Simulation summary

| Compound | System | Method | Remark | Result |
|---|---|---|---|---|
| clean monoclinic ZrO2(-111) slab | surface Zr atom (bonded to 6 O, and to N of the adsorbate; 0.9 Å below the adsorbate-free surface's top heavy atom; one of 2 alike) beside intact adsorbed HfCp(NMe2)3, adsorbate coverage of 0.75 per nm² | PBEsol ΔSCF on r2SCAN+rVV10 geometries | its lab check passed, but had no case like this; less sure for a transition metal in a compound | Zr 3d5/2 binding energy shift relative to the substrate peak -0.29 eV |
| amorphous In-Ga-Zn oxide (In:Ga:Zn = 10:1:1) | O atom (bonded to 4 In; 3.37 Å from the defect) at an O vacancy (charge +2; the missing O was bonded to 3 In; nearest metals In at 2.1 Å, In at 2.3 Å, In at 2.5 Å, In at 2.9 Å and In at 3.4 Å) | r2SCAN meta-GGA | not checked against measurements; a learned potential made the glass; without the cell's charged background, about 0.2 eV higher per unit of positive charge; with the core hole its sign may differ | O 1s binding energy shift in the initial-state approximation, relative to the O mean in the pristine film -0.13 eV; initial-state O 1s core-level binding energy shift relative to the same atom in the defect-free structure 0.09 eV |
| P in place of one Si atom in the top plane of the Si-terminated CoSi2(111) surface | - | rev-vdW-DF2 | this method missed its lab check on pure metals; the thin clean slab is slightly more stable with its upper planes slid | ΔE for host + PH3(g) → host with P in place of one Si + 3/2 H2(g) + Si(s) -0.93 eV; ΔE_seg (this site minus the equivalent site at 6.1 Å depth) -0.70 eV |
| H_i in amorphous InGaZnO4 with a low mass density of 5.53 g/cm³ | averaged across samples | HISS + transition-state theory with r2SCAN prefactors | a learned potential made the glass; the activation energy is too high, to judge by measurements | log10 of the effective defect diffusivity in cm²/s at 100 °C, Fermi level at the conduction band minimum, including trapping at charge -1 -20.4; log10 of the effective defect diffusivity in cm²/s at 200 °C, Fermi level at the conduction band minimum, including trapping at charge -1 -16.4; log10 of the effective defect diffusivity in cm²/s at 300 °C, Fermi level at the conduction band minimum, including trapping at charge -1 -13.8; log10 of the effective defect diffusivity in cm²/s at 400 °C, Fermi level at the conduction band minimum, including trapping at charge -1 -12.0 |